{"compound": "mercury tin arsenide (HgSnAs₂)", "space_group": "I4̄2d", "method": "r2SCAN+rVV10", "Hg 5d PDOS per atom integrated over occupied states": 9.9, "centre of gravity of the occupied Hg 5d states with respect to the Fermi energy [eV]": -7.29, "Sn 5s PDOS per atom integrated over occupied states": 1.3, "centre of gravity of the occupied Sn 5s states with respect to the Fermi energy [eV]": -8.32, "Sn 5p PDOS per atom integrated over occupied states": 2.2, "As 4s PDOS per atom integrated over occupied states": 1.7}
{"compound": "Sn₃TiBa₄Si₁₂O₃₆", "space_group": "P312", "method": "r²SCAN", "Ba 5p PDOS per atom integrated over occupied states": 5.9, "barycentre of the filled part of the Ba 5p band referenced to the valence band edge E_v [eV]": -10.37, "Ti 3d PDOS per atom integrated over occupied states": 1.9, "barycentre of the filled part of the Ti 3d band referenced to the valence band edge E_v [eV]": -3.28, "Sn 5s PDOS per atom integrated over occupied states": 0.6, "barycentre of the filled part of the Sn 5s band referenced to the valence band edge E_v [eV]": -7.12}
{"compound": "AuGeTe", "space_group": "Pca2₁", "method": "r²SCAN", "Te 5s PDOS per atom integrated over occupied states": 1.9, "centre of gravity of the occupied Te 5s states with respect to the Fermi energy [eV]": -11.65, "Te 5p PDOS per atom integrated over occupied states": 4.2, "centre of gravity of the occupied Te 5p states with respect to the Fermi energy [eV]": -3.33}
{"compound": "Cu2MnGeTe2S2", "space_group": "C2", "method": "r²SCAN", "Ge 4p PDOS per atom integrated over occupied states": 2.3, "Te 5s PDOS per atom integrated over occupied states": 1.8, "barycentre of the filled part of the Te 5s band referenced to the valence band edge E_v [eV]": -11.55, "Te 5p PDOS per atom integrated over occupied states": 4.6, "barycentre of the filled part of the Te 5p band referenced to the valence band edge E_v [eV]": -3.04, "S 3p PDOS per atom integrated over occupied states": 4.8}
{"compound": "CoAlTeO6", "space_group": "C2/c", "method": "r2SCAN+U", "Te 5p PDOS per atom integrated over occupied states": 1.2, "barycentre of the filled part of the Te 5p band referenced to the valence band edge E_v [eV]": -5.52, "O 2p PDOS per atom integrated over occupied states": 5.1, "barycentre of the filled part of the O 2p band referenced to the valence band edge E_v [eV]": -2.81}
{"compound": "Ca-Pd-Ag compound Ca₈PdAg₂", "space_group": "Cm", "method": "r²SCAN", "Pd 4d PDOS per atom integrated over occupied states": 9.7, "centre of gravity of the occupied Pd 4d states with respect to the Fermi energy [eV]": -3.06, "Ag 4d PDOS per atom integrated over occupied states": 9.9, "centre of gravity of the occupied Ag 4d states with respect to the Fermi energy [eV]": -5.09}
{"compound": "CuRh2Se4", "space_group": "C2/m", "method": "r²SCAN", "Cu 3d PDOS per atom integrated over occupied states": 9.7, "centre of gravity of the occupied Cu 3d states with respect to the Fermi energy [eV]": -2.55, "Rh 4d PDOS per atom integrated over occupied states": 8.0, "centre of gravity of the occupied Rh 4d states with respect to the Fermi energy [eV]": -2.69, "Se 4p PDOS per atom integrated over occupied states": 4.3, "centre of gravity of the occupied Se 4p states with respect to the Fermi energy [eV]": -3.74}
{"compound": "La-Pd-Pt compound La₄Pd₅Pt₂", "space_group": "P2/m", "method": "r²SCAN", "La 5d PDOS per atom integrated over occupied states": 2.0, "centre of gravity of the occupied La 5d states with respect to the Fermi energy [eV]": -2.79, "La 4f PDOS per atom integrated over occupied states": 0.2, "centre of gravity of the occupied La 4f states with respect to the Fermi energy [eV]": -2.48, "Pd 4d PDOS per atom integrated over occupied states": 9.3, "centre of gravity of the occupied Pd 4d states with respect to the Fermi energy [eV]": -3.00}
{"compound": "Au6ZnIn", "space_group": "Fmmm", "method": "r²SCAN", "Au 5d PDOS per atom integrated over occupied states": 9.7, "centre of gravity of the occupied Au 5d states with respect to the Fermi energy [eV]": -4.63, "Zn 3d PDOS per atom integrated over occupied states": 10, "centre of gravity of the occupied Zn 3d states with respect to the Fermi energy [eV]": -7.78, "In 5s PDOS per atom integrated over occupied states": 1.3, "centre of gravity of the occupied In 5s states with respect to the Fermi energy [eV]": -6.44}
{"compound": "Pt6AlGe", "space_group": "I-42m", "method": "r²SCAN", "Ge 4p PDOS per atom integrated over occupied states": 2.6, "centre of gravity of the occupied Ge 4p states with respect to the Fermi energy [eV]": -5.61}
{"compound": "yttrium scandium selenide (Y₃Sc₄Se₈)", "space_group": "C2/m", "method": "r²SCAN", "Y 4d PDOS per atom integrated over occupied states": 2.1, "Sc 3d PDOS per atom integrated over occupied states": 1.8, "centre of gravity of the occupied Sc 3d states with respect to the Fermi energy [eV]": -3.27, "Se 4p PDOS per atom integrated over occupied states": 4.7, "centre of gravity of the occupied Se 4p states with respect to the Fermi energy [eV]": -4.79}
{"compound": "Mg-Ag-Al compound Mg₂Ag₅Al₅", "space_group": "Pmmm", "method": "r²SCAN", "Ag 4d PDOS per atom integrated over occupied states": 9.8, "centre of gravity of the occupied Ag 4d states with respect to the Fermi energy [eV]": -5.95, "Al 3p PDOS per atom integrated over occupied states": 2.8, "centre of gravity of the occupied Al 3p states with respect to the Fermi energy [eV]": -3.68}
{"compound": "Ca-Pd-Al compound CaPd₂Al₂", "space_group": "P4/nmm", "method": "r²SCAN", "Pd 4d PDOS per atom integrated over occupied states": 9.4, "centre of gravity of the occupied Pd 4d states with respect to the Fermi energy [eV]": -3.79, "Al 3p PDOS per atom integrated over occupied states": 2.3, "centre of gravity of the occupied Al 3p states with respect to the Fermi energy [eV]": -2.90}
{"compound": "cesium thallium actinium chloride (Cs₂TlAcCl₆)", "space_group": "P2₁/c", "method": "r2SCAN+rVV10", "Ac 5f PDOS per atom integrated over occupied states": 0.4, "barycentre of the filled part of the Ac 5f band referenced to the valence band edge E_v [eV]": -1.42, "Cl 3p PDOS per atom integrated over occupied states": 5.5, "barycentre of the filled part of the Cl 3p band referenced to the valence band edge E_v [eV]": -1.57}
{"compound": "Ag-Au-In compound Ag₅Au₂In", "space_group": "Pbam", "method": "r²SCAN", "In 5p PDOS per atom integrated over occupied states": 2.6, "centre of gravity of the occupied In 5p states with respect to the Fermi energy [eV]": -3.67}
{"compound": "PoO₂", "space_group": "Fm3̄m", "method": "r²SCAN", "Po 6p PDOS per atom integrated over occupied states": 1.6, "barycentre of the filled part of the Po 6p band referenced to the valence band edge E_v [eV]": -4.90, "O 2p PDOS per atom integrated over occupied states": 4.9, "barycentre of the filled part of the O 2p band referenced to the valence band edge E_v [eV]": -2.79}